DFT results

We ran HSE06 on PdLi<sub>4</sub> [Immm] and found that its calculated VBM–CBM gap is 0.00 eV.
When AuAl [P2<sub>1</sub>3] is calculated with MS2, the calculated VBM–CBM gap is 0.00 eV. When AuAl (monoclinic B31, P21/m) is measured, the band gap is 0 eV (metallic, no gap).
When C6H6N4O2 [P-1] (-3% biaxial strain in the (001) plane) is calculated with rVV10 (remark: doubtful), the electron effective mass is 2.20 m₀.
When FeGaO<sub>4</sub> [P2<sub>1</sub>/c] is calculated with MACE-MPA-0 (machine-learned potential) (remark: not the ground state), the incompressibility is 118 GPa.